Computed values

Task: estimate the harmonic transition-state theory on optB88-vdW//rev-vdW-DF2 result for the reaction MoO2Cl2* + Si* → MoO2Cl* + SiCl* on Mo(110) (remark: the same calculation in rev-vdW-DF2 missed its lab check on barriers; only an estimate, as no saddle converged).
Answer: log₁₀(k1/s⁻¹), forward step, per site with θ = 1 for each adsorbed reactant, T = 200 °C -2.2, log₁₀(k1/s⁻¹), forward step, per site with θ = 1 for each adsorbed reactant, T = 300 °C 0.5, log₁₀(k1/s⁻¹), forward step, per site with θ = 1 for each adsorbed reactant, T = 400 °C 2.3 and log10 of the reverse rate constant in s⁻¹ at 300 °C, per site at unit coverages 3.7

Q: What does harmonic transition-state theory on RPBE//rev-vdW-DF2 give for *SiCl3N(C(CH3)(NCH3))(CH3) dissociation to *SiCl2N(C(CH3)(NCH3))(CH3) + *Cl on the Si termination of RhSi(011) (MnP-type cell with b < a < c) (remark: a lower, chelated state may have been missed; the saddle is mainly another motion than the bond's breaking; the reactant is unbound in this method, so this means little)?
A: The log10(kf/s⁻¹) at 200 °C is 5.6, the log10(kf/s⁻¹) at 300 °C is 6.7 and the log10(kf/s⁻¹) at 400 °C is 7.6.

Task: estimate the harmonic transition-state theory on r²SCAN+rVV10//rev-vdW-DF2 result for SiHI* → SiH* + I* on the Si-terminated C54-TiSi2(111) surface (remark: the same calculation in rev-vdW-DF2 missed its lab check on barriers).
Answer: log10(kf/s⁻¹) at 200 °C 7.6, log10(kf/s⁻¹) at 300 °C 8.5, log10(kf/s⁻¹) at 400 °C 9.1 and log10 of the reverse rate constant in s⁻¹ at 300 °C, per site at unit coverages 8.2

Q: What does harmonic transition-state theory on optB88-vdW//rev-vdW-DF2 give for the reaction CH2CNH* → CH2CN* + H* on Si-terminated IrSi(011) (axes b < a < c) (remark: the same calculation in rev-vdW-DF2 missed its lab check on barriers)?
A: The log10(kf/s⁻¹) at 200 °C is -2.0, the log10(kf/s⁻¹) at 300 °C is 0.6, the log10(kf/s⁻¹) at 400 °C is 2.5, the log10 of the reverse rate constant in s⁻¹ at 300 °C, per site at unit coverages is 1.4 and the reactive sticking coefficient at 300 °C (log10) is 0.0.

Task: estimate the harmonic transition-state theory on r²SCAN+rVV10//rev-vdW-DF2 result for the reaction Ru(C6H6)(chd)* → Ru(cyclo[CH2CHCHCHCHCH])(C6H6)* + H* on Ru(0001) precovered with 7.5 H per nm² (1.59 nm² cell, chd: 1,3-cyclohexadiene) (remark: the same calculation in rev-vdW-DF2 missed its lab check on clean surfaces' barriers; may be too fast, as any rise to the separated fragments isn't counted).
Answer: log10(kf/s⁻¹) at 200 °C -0.2, log10(kf/s⁻¹) at 300 °C 2.0 and log10(kf/s⁻¹) at 400 °C 3.7

Task: estimate the harmonic transition-state theory on rev-vdW-DF2 result for the elementary step cyclo[CH(O)CH2CH2CHCHCH2CH2CH]* → cyclo[CCH2CH2CH(O)CHCH2CH2CH]* + H* on the Rh(111) surface (remark: this method missed its lab check on barriers).
Answer: log10(kf/s⁻¹) at 200 °C 11.7, log10(kf/s⁻¹) at 300 °C 11.9, log10(kf/s⁻¹) at 400 °C 12.1 and log10 of the reverse rate constant in s⁻¹ at 300 °C, per site at unit coverages 6.5

Q: What does harmonic transition-state theory on r²SCAN+rVV10//rev-vdW-DF2 give for dissociation of adsorbed CH2NH into adsorbed CH2N and an adsorbed H atom on Ni-terminated δ-Ni2Si(100) (axes b < a < c) (remark: the same calculation in rev-vdW-DF2 missed its lab check on barriers)?
A: The log10(kf/s⁻¹) at 200 °C is 0.0, the log10(kf/s⁻¹) at 300 °C is 2.3, the log10(kf/s⁻¹) at 400 °C is 3.9, the log10 of the reverse rate constant in s⁻¹ at 300 °C, per site at unit coverages is 3.2 and the reactive sticking coefficient at 300 °C (log10) is -0.4.

Q: What does harmonic transition-state theory on r²SCAN+rVV10//rev-vdW-DF2 give for the reaction SiH2Cl* → SiH2* + Cl* on Co/Si-terminated CoSi(100) (remark: the same calculation in rev-vdW-DF2 missed its lab check on barriers; the slab's lower magnetic state isn't used)?
A: The log10(kf/s⁻¹) at 200 °C is 11.7, the log10(kf/s⁻¹) at 300 °C is 11.9, the log10(kf/s⁻¹) at 400 °C is 12.0 and the log10 of the reverse rate constant in s⁻¹ at 300 °C, per site at unit coverages is 12.2.

Task: estimate the harmonic transition-state theory on rev-vdW-DF2 result for the reaction Al(N(CH3)2)(CH3)2* → Al(CH3)2* + N(CH3)2* on Al/Sc-terminated Al3Sc(111) (remark: this method missed its lab check on barriers).
Answer: log10(kf/s⁻¹) at 200 °C 7.0, log10(kf/s⁻¹) at 300 °C 8.1, log10(kf/s⁻¹) at 400 °C 8.9, log10 of the reverse rate constant in s⁻¹ at 300 °C, per site at unit coverages 8.5 and reactive sticking coefficient at 300 °C (log10) 0.0

Q: What does harmonic transition-state theory on RPBE//rev-vdW-DF2 give for the reaction Ni(acac)2* + H* → Ni(acac)* + Hacac* on Si-terminated NiSi2(111) (Hacac: acetylacetone (enol), acac: acetylacetonate) (remark: the path may rise further; only an estimate, as no saddle converged)?
A: The log₁₀(k1/s⁻¹), forward step, per site with θ = 1 for each adsorbed reactant, T = 200 °C is -4.3, the log₁₀(k1/s⁻¹), forward step, per site with θ = 1 for each adsorbed reactant, T = 300 °C is -1.7, the log₁₀(k1/s⁻¹), forward step, per site with θ = 1 for each adsorbed reactant, T = 400 °C is 0.1 and the log10 of the reverse rate constant in s⁻¹ at 300 °C, per site at unit coverages is -9.4.

Q: What does harmonic transition-state theory on rev-vdW-DF2 give for the surface reaction Al(CH2CHCH2)I_ads → Al(CH2CHCH2)_ads + I_ads on NiAl(110), Al/Ni termination (remark: this method missed its lab check on barriers; only an estimate, as no saddle converged)?
A: The log10(kf/s⁻¹) at 200 °C is 11.7, the log10(kf/s⁻¹) at 300 °C is 11.9, the log10(kf/s⁻¹) at 400 °C is 12.1 and the log10 of the reverse rate constant in s⁻¹ at 300 °C, per site at unit coverages is 11.3.

Q: What does harmonic transition-state theory on rev-vdW-DF2 give for the dissociation of adsorbed Co(CH3CH(CH2)NC(CH3)NCH(CH3)CH3) into adsorbed Co and adsorbed CH3CH(CH2)NC(CH3)NCH(CH3)CH3 on Al/Co-terminated CoAl(110) (remark: this method missed its lab check on barriers; the program warned about an electronic state; the barrier may be far too high, as the path may not begin at the reactant's lowest pose; DFT didn't follow the whole path)?
A: The log10(kf/s⁻¹) at 200 °C is 3.8, the log10(kf/s⁻¹) at 300 °C is 5.4, the log10(kf/s⁻¹) at 400 °C is 6.5 and the log10 of the reverse rate constant in s⁻¹ at 300 °C, per site at unit coverages is 2.2.

Q: What does harmonic transition-state theory on optB88-vdW//rev-vdW-DF2 give for the elementary step Ta(CH3)3Cl2* + SiCl3* → Ta(CH3)3Cl* + SiCl4* on Si-terminated TaSi2(10-12) (remark: the same calculation in rev-vdW-DF2 missed its lab check on barriers)?
A: The log₁₀(k1/s⁻¹), forward step, per site with θ = 1 for each adsorbed reactant, T = 200 °C is -4.4, the log₁₀(k1/s⁻¹), forward step, per site with θ = 1 for each adsorbed reactant, T = 300 °C is -1.3, the log₁₀(k1/s⁻¹), forward step, per site with θ = 1 for each adsorbed reactant, T = 400 °C is 0.8 and the log10 of the reverse rate constant in s⁻¹ at 300 °C, per site at unit coverages is 3.6.

Q: What does harmonic transition-state theory on optB88-vdW//rev-vdW-DF2 give for the reaction SiBrCl* → SiCl* + Br* on Si-terminated tetragonal MoSi2(112) (remark: the same calculation in rev-vdW-DF2 missed its lab check on barriers)?
A: The log10(kf/s⁻¹) at 200 °C is 10.4, the log10(kf/s⁻¹) at 300 °C is 10.8 and the log10(kf/s⁻¹) at 400 °C is 11.0.

Q: What does harmonic transition-state theory on rev-vdW-DF2 give for the surface reaction CH3C(O)CHCCHCH* + O* ⟶ CH3C(O)CHCCHC* + OH* on the Ir(111) slab (remark: this method missed its lab check on barriers)?
A: The log₁₀(k1/s⁻¹), forward step, per site with θ = 1 for each adsorbed reactant, T = 200 °C is 0.9, the log₁₀(k1/s⁻¹), forward step, per site with θ = 1 for each adsorbed reactant, T = 300 °C is 3.1, the log₁₀(k1/s⁻¹), forward step, per site with θ = 1 for each adsorbed reactant, T = 400 °C is 4.6 and the log10 of the reverse rate constant in s⁻¹ at 300 °C, per site at unit coverages is 5.5.

Task: estimate the harmonic transition-state theory on optB88-vdW//rev-vdW-DF2 result for the dissociation of adsorbed CHOH into adsorbed CH and OH on the Al-terminated RuAl(100) surface (remark: the same calculation in rev-vdW-DF2 missed its lab check on barriers).
Answer: log10(kf/s⁻¹) at 200 °C 13.0, log10(kf/s⁻¹) at 300 °C 13.1, log10(kf/s⁻¹) at 400 °C 13.1 and log10 of the reverse rate constant in s⁻¹ at 300 °C, per site at unit coverages -0.8

Q: What does harmonic transition-state theory on r²SCAN+rVV10//rev-vdW-DF2 give for the reaction TiCpCl2* + AlH3Cl* → TiHCpCl2* + AlH2Cl* on Al-terminated γ-TiAl(110) (remark: the same calculation in rev-vdW-DF2 missed its lab check on barriers; the energy of spin polarization is rev-vdW-DF2's; a bond is so stretched that an adsorbate may be little more than its pieces; the barrier may be far too high, as the path may not begin at the reactant's lowest pose; the slab's lower magnetic state isn't used; further bonds break past the saddle)?
A: The log₁₀(k1/s⁻¹), forward step, per site with θ = 1 for each adsorbed reactant, T = 200 °C is 8.9, the log₁₀(k1/s⁻¹), forward step, per site with θ = 1 for each adsorbed reactant, T = 300 °C is 9.5 and the log₁₀(k1/s⁻¹), forward step, per site with θ = 1 for each adsorbed reactant, T = 400 °C is 10.0.

Task: estimate the harmonic transition-state theory on RPBE//rev-vdW-DF2 result for the reaction MoH(NH2)Cp2* → Mo(NH2)Cp2* + H* on Mo/N-terminated β-Mo2N(001).
Answer: log10(kf/s⁻¹) at 200 °C 8.2, log10(kf/s⁻¹) at 300 °C 9.1, log10(kf/s⁻¹) at 400 °C 9.7 and log10 of the reverse rate constant in s⁻¹ at 300 °C, per site at unit coverages 9.7

Q: What does harmonic transition-state theory on optB88-vdW//rev-vdW-DF2 give for RuCl(CO)* dissociation to RuCl* + CO* over the Ru/Si-terminated CsCl-type RuSi(110) slab (remark: the same calculation in rev-vdW-DF2 missed its lab check on barriers)?
A: The log10(kf/s⁻¹) at 200 °C is 3.6, the log10(kf/s⁻¹) at 300 °C is 5.1, the log10(kf/s⁻¹) at 400 °C is 6.2 and the log10 of the reverse rate constant in s⁻¹ at 300 °C, per site at unit coverages is 6.9.